| crystal | symmetry | method | NN U–O separation [Å] | NN K–O separation [Å] | NN Ra–O separation [Å] |
|---|---|---|---|---|---|
| K₄RaU₃O₁₂ | R-3m | r²SCAN | 1.89 | 2.52 | 3.02 |